The reaction [C5H5N]H* + Ru(EtCp)2 → [C5H5N]Ru(EtCp)* + EtCpH (Ru(EtCp)2 = bis(ethylcyclopentadienyl)ruthenium) at a full inhibitor layer of pyridine (bound by pyridine + H* → C5H6N*; 1.4 per nm²) on amorphous TiO2 with 4.1 OH per nm² (1.46 nm² cell) was studied in optB88-vdW//r²SCAN+rVV10 (remark: not checked against measurements; one patch of a glass that a learned potential made; the reference layer relaxed to a lower form), where its transition-state energy referenced to the reactants at infinite separation equals 1.38 eV, its ΔE‡ (from the adsorbed state) equals 2.58 eV, its reaction energy from the separated reactants to the adsorbed products equals -0.24 eV and its reaction energy including product desorption, relative to the separated reactants equals 0.50 eV. Within HSE06 ΔSCF, an O atom (bonded to 2 Sn at 1.95 to 1.97 Å with an angle of 134°; 3.1 Å into the rutile SnO2 from the interface) in a stack of amorphous SiO2 on rutile SnO2(101) (remark: atoms' shifts narrowly missed their lab check; one small model of the interface) is found to have a core-level O 1s binding-energy shift (relative to the mean line inside the rutile SnO2) of -1.33 eV. Within r2SCAN meta-GGA, orthorhombic Hf0.5Zr0.5O2 (space group Pbca, antipolar) (clamped to the polar phase's (001) plane at -3% biaxial strain, in its own lowest orientation, one quasi-random Hf16Zr16O64 cell) (remark: not checked against measurements) is found to have a shortest lattice parameter of the pseudocubic cell of 4.899 angstrom, an intermediate edge length of the pseudocubic cell of 5.109 angstrom and a maximum pseudocubic lattice parameter of 5.292 angstrom. An O atom (bonded to 1 In, 1 Ga and 1 Zn; 3.32 Å from the defect) at interstitial H (charge +1; as a hydroxyl; nearest metals Ga at 2.3 Å, Zn at 2.4 Å, Ga at 2.5 Å, Zn at 2.7 Å and Ga at 2.9 Å) in amorphous mixed oxide of indium, gallium and zinc in the atomic proportions 1:2:1 was studied in r2SCAN meta-GGA (remark: such values missed their lab check; a learned potential made the glass), where its ¹⁷O NMR quadrupolar coupling parameter C_Q equals 4.61 MHz and its asymmetry ηQ of the quadrupole coupling tensor equals 0.77. Within RPBE//rev-vdW-DF2, CNC(a) → CN(a) + C(a) on the cobalt (0001) surface is found to have a forward activation barrier from the adsorbed reactant of 0.48 eV. Within r²SCAN+rVV10, monoclinic (P21/c) Hf0.5Zr0.5O2 with La on 12.5% of the cation sites and Nb on 12.5% of the cation sites (stress-free, one quasi-random Hf12Zr12La4Nb4O64 cell) (remark: not checked against measurements) is found to have a shortest lattice parameter of the pseudocubic cell of 5.184 angstrom, an intermediate edge length of the pseudocubic cell of 5.212 angstrom and a maximum pseudocubic lattice parameter of 5.403 angstrom. Within r²SCAN on r²SCAN+rVV10 geometries, the adsorbed product of the step O-H* + AlCl3 → O-AlCl2* + HCl on hydroxyl-covered wurtzite-type ZnO(0001) bearing 5.6 bridge-bonded OH groups per square nanometer (coverage 0.92 per nm²) (remark: the slab has an unscreened polarization field; the product may have lower forms) is found to have a vacuum-level shift upon adsorption (vs. the adsorbate-free surface) of 1.74 eV. Within transition-state theory on r²SCAN+rVV10, the reaction O-[C4H12NSi]* + AlMe3 → O-AlMe2* + [C4H12NSi]Me (AlMe3 = trimethylaluminium) at a full inhibitor layer of bis(dimethylamino)dimethylsilane (bound by SiMe2(NMe2)2 + H* → SiC4H12N* + C2H7N; 1.8 per nm²) on amorphous Al2O3 with 7.2 OH per 100 Å² of surface (1.11 nm² cell, gas at 10 Pa) (remark: not checked against measurements; from a constrained structure, not a true saddle; one patch of a glass that a learned potential made; the slab has a lower form; with estimated vibrations) is found to have a lg(A/s⁻¹) for the forward reaction of the adsorbed reactant, T = 250 °C of 13.1 and a decadic logarithm of the rate coefficient in s⁻¹ for reaction out of the adsorbed state at 250 °C of -5.4. An O atom (bonded to 1 H at 0.98 Å, 1 Ga at 1.85 Å and 1 In at 2.29 Å; bonded to the added H; 2.0 Å into the amorphous InGaZnO4 from the interface) at an O vacancy with added H (charge +3; 1.2 Å into the amorphous InGaZnO4 from the interface) in a stack of amorphous InGaZnO4 capped with amorphous SiO2 was studied in HSE06 ΔSCF (remark: atoms' shifts narrowly missed their lab check; one small model of the interface; includes a wider rearrangement of the stack; atoms move off their sites; the passivant doesn't stay bonded at the defect), where its oxygen 1s binding energy minus its average over the interior of the amorphous InGaZnO4 lacking the defect equals 1.84 eV. An O atom (bonded to 2 In and 2 Zn; 3.81 Å from the defect) at interstitial H (charge -1; as a hydroxyl; nearest metals In at 2.5 Å, Ga at 2.6 Å, Ga at 2.7 Å, In at 2.8 Å and Ga at 2.9 Å) in InGaZnO4 (amorphous) was studied in HSE06 on r²SCAN geometries (remark: such values missed their lab check; a learned potential made the glass; metals trap two of the electrons, and in HSE06 such forms are almost never as stable as charge +1), where its ¹⁷O NMR quadrupolar coupling parameter C_Q equals -3.51 MHz. the decomposition of chemisorbed or physisorbed Ti(NH)F3 to surface-bound Ti(NH)F2 and F on N/Ti-terminated TiN(100) was studied in r²SCAN+rVV10//rev-vdW-DF2 (remark: this method puts whole depositions too far uphill), where its ΔrE for separately adsorbed species equals 1.00 eV. Within ωB97X-D3(BJ), the reactant complex of the gas-phase reaction Ru(chd)(CO)2 + B(OH)(OSiH3)2 → RuH(OB(OSiH3)2)(chd)(CO)2 (singlet; second reactant: a molecular model of boron's hydroxyl; surface modeled: silica; chd: 1,3-cyclohexadiene) is found to have a S − S(separated reactants) at 298 K and 1 bar of -193.1 J/(mol K) and a net charge of the first reactant fragment from Hirshfeld population analysis of -0.02 e. Within optB88-vdW//r²SCAN+rVV10, the reaction [C2H3O2]* + Hf(NMe2)4 → NMe2* + [C2H3O2]Hf(NMe2)3 (Hf(NMe2)4 = tetrakis(dimethylamido)hafnium) at a full inhibitor layer of acetic acid (bound by AcOH + OH* → C2H3O2* + H2O; 0.7 per nm²) on SiOCH model surface of methylated a-SiO2 (2.8 Si-CH3/nm², 1.4 OH/nm²) (1.45 nm² cell) (remark: not checked against measurements; a higher saddle may lie on the way; an unconfirmed saddle; one patch of a glass that a learned potential made; the slab may have a lower form) is found to have a transition-state energy referenced to the reactants at infinite separation of 0.09 eV and a ΔE‡ (from the adsorbed state) of 1.18 eV. Within r2SCAN meta-GGA, an O atom (bonded to 3 Ga; 3.56 Å from the defect) at interstitial H (charge +1; as a hydroxyl; nearest metals Ga at 2.3 Å, Ga at 2.3 Å, Ga at 2.8 Å, Ga at 2.8 Å and Ga at 3.2 Å) in Ga2O3 (amorphous) (remark: not checked against measurements; a learned potential made the glass; without the cell's charged background, about 0.2 eV higher per unit of positive charge; with the core hole its sign may differ) is found to have an O 1s binding energy shift in the initial-state approximation, relative to the O mean in the pristine film of 0.39 eV and an initial-state ΔBE(O 1s) vs. the same atom without the defect of 0.09 eV. Within DFT (PBEsol), W_Al in AlN (aluminum nitride) (charge +1, 2 unpaired electrons) is found to have an on-site force constant of W along the softest direction of 16.3 eV/Å², an on-site IFC of W (intermediate axis) of 36.1 eV/Å² and a largest eigenvalue of the on-site force-constant matrix of W of 36.1 eV/Å². Y-doped wurtzite Al0.67Sc0.33N with Y on 12.5% of cation sites (stress-free, one quasi-random Al26Sc16Y6N48 cell) was studied in r²SCAN+rVV10, where its mean Bader charge on Al atoms equals 2.49 e, its mean Bader charge on Sc atoms equals 1.88 e, its mean Bader charge on Y atoms equals 1.97 e and its mean Bader charge on N atoms equals -2.22 e. gaseous PMe2⁻ (singlet, anion of: dimethylphosphorus) was studied in ωB97X-D3(BJ), where its distance between the central P atom and a coordinating C atom equals 1.880 angstrom and its θ(C–P–C) equals 95 °. an isolated pair of neutral Zr and Ag atoms (lowest electronic state found, relative to the separate atoms) was studied in scalar-relativistic MP2 (remark: not checked against measurements), where its V(r = 0.4 Å) equals 5304.8 eV, its V(r = 0.45 Å) equals 3741.0 eV, its V(r = 0.5 Å) equals 2726.6 eV, its V(r = 0.6 Å) equals 1559.8 eV, its V(r = 0.7 Å) equals 931.4 eV and its V(r = 0.8 Å) equals 551.8 eV. the reaction of MoF6(g) with 3 H2(g) to give Mo(s) and 6 HF(g) was studied in r²SCAN+rVV10//rev-vdW-DF2 (remark: this method missed its lab check, putting depositions too far uphill), where its reaction energy (electronic) equals 1.54 eV, its reaction free energy at 200 °C with each gas at 1 bar equals 0.34 eV, its reaction free energy at 300 °C with each gas at 1 bar equals 0.01 eV and its reaction free energy at 400 °C with each gas at 1 bar equals -0.31 eV. Within CCSD(T)//ωB97X-D3(BJ), the gas-phase dissociative electron attachment e⁻ + 4-MeC6H4NH2 → C7H7 (SMILES Cc1cc[c]cc1) + NH2⁻ (parent molecule: 4-methylaniline) (remark: not checked against measurements) is found to have a 0 K thermochemical threshold energy of 3.68 eV. the dissociation of adsorbed Nb(CH2)(CH3) into adsorbed Nb(CH3) and CH2 on the Si-terminated NbSi2(10-12) surface was studied in rev-vdW-DF2 (remark: this method missed its lab check), where its forward activation barrier from the adsorbed reactant equals 0.75 eV. Within rev-vdW-DF2, free-standing 2H-MoS2 monolayer with P replacing one S atom and a neighbouring S atom missing from the same plane (remark: a lower bound, as the guest's own compounds aren't counted; not checked against measurements) is found to have a formation energy of the neutral defect under Mo-rich conditions, with P from black P of 2.04 eV and a formation energy of the neutral defect under S-rich conditions, with P from black P of 4.71 eV. Within RPBE, a single Ag adatom at a B step (with a triangular microfacet) of Cu(111) (remark: the same calculation in r2SCAN+rVV10 missed its lab check on barriers) is found to have a terrace migration energy for hopping, upper terrace of 0.038 eV, an energy barrier for hops parallel to the step, at its lower edge of 0.245 eV, an activation energy for hopping down over the step edge, starting at the upper edge of 0.304 eV, a ΔEES for the hopping mechanism, ETS(descent) − ETS(terrace) of 0.248 eV, an interlayer diffusion barrier by the exchange (push-out) mechanism, from the upper step edge of 0.354 eV and an excess energy of the exchange-descent transition state over the terrace-diffusion transition state of 0.299 eV. Within scalar-relativistic CCSD(T), a two-atom system of uncharged Rb and Re in free space (lowest electronic state found, head-on collision, by centre-of-mass energy) (remark: not checked against measurements) is found to have an internuclear separation at closest approach for E = 300 eV of 0.942 angstrom and an internuclear separation at closest approach for E = 1000 eV of 0.694 angstrom. Within rev-vdW-DF2, a substitutional C impurity at a lattice site 4.3 Å beneath the (111) surface of Rh (C relaxes off the site) is found to have a vertical position of C above the clean surface's outermost atoms of -5.36 angstrom, a C offset from the lattice site of 1.81 angstrom, a nearest-neighbor C–Rh distance of 1.97 angstrom, an AIM atomic charge q_C of -0.44 e and a maximum host-atom displacement of 0.09 angstrom. Within r2SCAN meta-GGA, polar o-HfO2 with 12.5% of the cations replaced by Sc and 3.12% of the O sites left vacant as compensation (stress-free, one quasi-random Hf28Sc4O62 cell, uniform polarization reversal with the polar and spacer layers swapping roles) (remark: the same calculation in r2SCAN+rVV10 missed its lab check; real films switch at far lower fields) is found to have an Ec,int from the path's maximum slope, forward direction of 11.3 MV/cm and a theoretical intrinsic coercivity from the steepest slope of the polarization-reversal path, backward of 12.0 MV/cm. H2 adsorbed on clean Ru(0001) surface (1.01 nm² cell) was studied in r²SCAN+rVV10 (remark: the adsorbed molecule has a nearly broken bond), where its closest approach of the molecule's H to any surface Ru atom equals 1.70 angstrom, its maximum H–H bond extension Δr/r0 in the molecule on adsorption equals 28 % and its q_Bader of the adsorbed molecule equals -0.07 e. Diffusion of Pt-site Cu via Pt vacancies in Pt (platinum) (path: the lowest for long-range travel) was studied in RPBE (remark: a rival form or path lies close; the same calculation in PBEsol missed its lab check), where its lowest eigenvalue of the saddle-point elastic dipole tensor relative to the orientation-averaged ground state (positive for lattice expansion) equals 0.2 eV, its second-largest eigenvalue of the migration dipole tensor P_sad − ⟨Pgs⟩, ground state averaged over its orientations, positive sign for dilation equals 1.8 eV and its largest principal value of the saddle-point elastic dipole tensor relative to the orientationally averaged ground-state dipole tensor (positive for lattice expansion) equals 8.2 eV. Within BEEF-vdW on rev-vdW-DF2 geometries, an ordered monolayer of the carboxylic acid C19H38O2 (R-COOH → RCOO* + ½ H2, R = octadecyl) on bare Au(111) surface (4.58 molecules per nm², 1 per cell) (remark: this kind of calculation missed its lab check; such changes were mostly too negative; without the herringbone reconstruction) is found to have a change in work function after coating (Δφ) of -0.60 eV. Within CCSD(T)//ωB97X-D3(BJ), the gas-phase dissociative ionization e⁻ + TiMeCl3 → TiMeCl2⁺ + Cl + 2 e⁻ (remark: not checked against measurements; some of this molecule's thresholds have a large triples correction) is found to have a 0 K thermochemical threshold energy of 12.51 eV. OH⁻-induced splitting of Si(OSiH3)(OH)F-OSiH3 (SiO2 model cluster) at its Si–O bond under aqueous conditions (3 further explicit waters, etchant at 1 mol/L, an alternative to the lowest path found, associative path) was studied in DLPNO-CCSD(T)/CBS//B3LYP-D4 plus ωB97M-V/SMD solvation (remark: this method missed its lab check), where its activation free energy at 25 °C (largest rise from the reactants or any earlier minimum) equals 74.0 kJ mol⁻¹. Within r2SCAN meta-GGA, Pt_Ru in RuAl (ruthenium aluminide) [Pm-3m] (remark: not checked against measurements) is found to have a heat of solution of platinum (references: bulk Pt and bulk Ru) of -1.49 eV.